Compound & Space group & System & Functional & Atomic volume [A^3/atom] \\
\hline
HfCrNbN3 & Imm2 & at 16 GPa & MACE-MPA-0 (machine-learned potential) & 10.0 \\